Relaxed structures from a DFT study of gaseous La(NH2)(OiPr)2; name: amidodiisopropoxolanthanum

They can include metastable forms and fragments. An ion may have rearranged or come apart. Learned potentials proposed many of the starting structures.

The neutral form of La(NH2)(OiPr)2 (6 C, 16 H, 1 La, 1 N and 2 O atoms, singlet), relaxed in ωB97X-D3(BJ):
26
pbc="F F F"
La 0.149 -1.402 -1.343
N 1.74 -1.604 -3.015
H 1.739 -1.132 -3.914
H 2.639 -2.07 -2.951
C -1.412 2.494 -2.531
C -1.961 1.473 -1.534
C -1.938 2.012 -0.103
O -1.232 0.279 -1.614
H -1.438 2.083 -3.552
H -0.365 2.738 -2.284
H -1.999 3.428 -2.516
H -3.017 1.262 -1.805
H -2.541 2.93 -0.003
H -2.335 1.259 0.597
H -0.901 2.246 0.195
C 2.304 -0.856 2.267
C 1.238 -1.921 2.01
C 0.003 -1.703 2.886
O 0.879 -1.925 0.656
H 1.898 0.146 2.041
H 3.179 -1.027 1.62
H 2.641 -0.863 3.317
H 1.672 -2.91 2.266
H 0.256 -1.732 3.959
H -0.449 -0.721 2.663
H -0.75 -2.483 2.688

The cation of La(NH2)(OiPr)2 (6 C, 16 H, 1 La, 1 N and 2 O atoms, charge +1, doublet), relaxed in ωB97X-D3(BJ):
26
pbc="F F F"
La 2.135 0.774 -1.171
N 1.683 -1.591 -2.271
H 1.413 -2.35 -1.635
H 1.535 -1.941 -3.222
C -1.591 2.556 -0.588
C -1.217 1.549 -1.668
C -1.87 0.189 -1.448
O 0.197 1.39 -1.705
H -1.098 3.523 -0.77
H -1.286 2.186 0.405
H -2.678 2.727 -0.57
H -1.529 1.943 -2.652
H -2.968 0.269 -1.458
H -1.575 -0.516 -2.243
H -1.566 -0.227 -0.473
C 0.459 0.098 2.522
C 1.518 -0.787 1.878
C 0.976 -2.161 1.499
O 2.035 -0.152 0.714
H -0.394 0.235 1.837
H 0.875 1.088 2.767
H 0.081 -0.352 3.453
H 2.359 -0.916 2.583
H 0.608 -2.702 2.384
H 0.133 -2.056 0.794
H 1.765 -2.776 1.036

The anion of La(NH2)(OiPr)2 (6 C, 16 H, 1 La, 1 N and 2 O atoms, charge -1, doublet), relaxed in ωB97X-D3(BJ):
26
pbc="F F F"
La -0.057 -1.779 -1.55
N 1.844 -1.364 -2.877
H 1.896 -0.759 -3.691
H 2.784 -1.718 -2.729
C -1.154 2.367 -2.253
C -1.879 1.283 -1.447
C -1.824 1.586 0.056
O -1.34 0.033 -1.714
H -1.209 2.134 -3.329
H -0.089 2.395 -1.967
H -1.592 3.367 -2.086
H -2.95 1.3 -1.751
H -2.279 2.563 0.298
H -2.355 0.802 0.618
H -0.774 1.594 0.397
C 2.104 -0.652 1.915
C 1.061 -1.774 1.856
C -0.136 -1.46 2.761
O 0.646 -1.986 0.549
H 1.656 0.293 1.56
H 2.953 -0.891 1.255
H 2.485 -0.497 2.94
H 1.542 -2.699 2.248
H 0.168 -1.329 3.815
H -0.629 -0.534 2.42
H -0.873 -2.277 2.707

The neutral form of La(NH2)(OiPr) (3 C, 9 H, 1 La, 1 N and 1 O atoms, doublet), relaxed in ωB97X-D3(BJ):
15
pbc="F F F"
La -0.805 -0.058 2.691
N 0.557 -1.854 3.052
H 1.084 -2.375 2.356
H 0.765 -2.303 3.942
C 0.187 -0.621 -1.354
C -0.667 0.518 -0.802
C -0.077 1.888 -1.13
O -0.813 0.378 0.596
H 0.28 -0.557 -2.45
H -0.26 -1.594 -1.099
H 1.199 -0.579 -0.917
H -1.674 0.454 -1.26
H 0.003 2.036 -2.219
H -0.71 2.688 -0.716
H 0.93 1.98 -0.691

The cation of La(NH2)(OiPr) (3 C, 9 H, 1 La, 1 N and 1 O atoms, charge +1, singlet), relaxed in ωB97X-D3(BJ):
15
pbc="F F F"
La -0.832 -0.023 2.686
N 0.54 -1.756 2.924
H 1.041 -2.222 2.169
H 0.802 -2.26 3.771
C 0.188 -0.656 -1.307
C -0.658 0.492 -0.777
C -0.067 1.861 -1.081
O -0.81 0.349 0.649
H 0.276 -0.596 -2.402
H -0.265 -1.627 -1.055
H 1.204 -0.615 -0.88
H -1.674 0.429 -1.205
H 0.01 2.012 -2.168
H -0.699 2.663 -0.671
H 0.945 1.948 -0.653

The anion of La(NH2)(OiPr) (3 C, 9 H, 1 La, 1 N and 1 O atoms, charge -1, singlet), relaxed in ωB97X-D3(BJ):
15
pbc="F F F"
La 2.444 -0.151 -1.29
N 1.988 1.163 -3.146
H 2.696 1.451 -3.819
H 1.113 1.564 -3.469
C -1.279 0.755 0.712
C -0.608 -0.608 0.522
C -0.384 -1.312 1.863
O 0.597 -0.465 -0.163
H -2.257 0.66 1.216
H -1.433 1.241 -0.265
H -0.631 1.41 1.318
H -1.295 -1.242 -0.081
H 0.285 -0.706 2.498
H 0.098 -2.289 1.701
H -1.335 -1.471 2.401
